First-principles data

Co4Mn3Ge6 [Cmm2, no. 35] by r2SCAN meta-GGA → ΔE_f -0.08 eV/atom
AuMg [P42/mmc, no. 131] by r2SCAN meta-GGA → D_calc 10.53 g cm⁻³, energy relative to competing phases 70 meV per atom, cohesive energy E_c 3.11 eV/atom, D(E_F) 0.20 per eV per atom
TlFeO2 [P21] by r2SCAN+U → net spin moment 0.00 μ_B/atom
MnFe3In3GaO12 [C2/c] by r2SCAN+U → computed E_g^dir 2.05 eV
VScO3(01-12) surface [R-3, no. 148] by r2SCAN meta-GGA → specific surface energy 1.27 J/m^2
Sr2O4(110) surface [Cmcm, no. 63] by r2SCAN meta-GGA → specific surface energy 0.64 J/m^2
CoMn6Nb4Si [P-3m1, no. 164] by r2SCAN meta-GGA → maximum on-site magnetic moment 2.55 Bohr magnetons, saturation magnetization 0.00 T, absolute DOS spin polarization at E_F 0.00 %, energy advantage of parallel spin alignment over the best alternative arrangement -62.2 meV per magnetic atom
Ir3CoFe2 [Cmmm, no. 65] by r2SCAN meta-GGA → incompressibility 252 GPa